First-principles data

We ran DD-RSH-CAM on N incorporated on the O sublattice (N_O) in c-In2O3 (remark: this charge state isn't settled) and found that its d_min(N–In), q = -1 is 2.10 Å and its off-center distance of the N dopant, charge state -1 is 0.03 Å.
We ran DD-RSH-CAM on interstitial N (N_i) in 3R-InSe and found that its d_min(N–In), q = 0 is 2.08 Å and its d_min(N–In), q = -1 is 2.07 Å.